First-principles data

According to revPBE, barium strontium titanium oxide (BaSrTi₂O₆) in P4/mmm (under biaxial strain of +2.4% in the (100) plane) has a me* of 0.65 mₑ.
At the PBEsol level, lead hafnium titanium oxide (Pb₂HfTiO₆) in P4mm (remark: doubtful) shows a me* of 0.96 mₑ.